Simulation summary

compound  space group  case  functional  volume [Å3/atom]
monoclinic ordered Mg0.25Hg0.75S0.5Te0.5  Pm, no. 6  (001) plane strained biaxially by -0.8%  DFT-r2SCAN  29.7
monoclinic ordered Ba2Mg0.5Zn1.5Al  Cm, no. 8  -  r²SCAN+SOC  31.3
Hg3SSe2  P3m1  -1.6% uniaxial strain along [11-20]  Stillinger-Weber (force field)  26.9
cubic LiAu2Sn  Fm-3m, no. 225  -  DFT-HSE06  18.1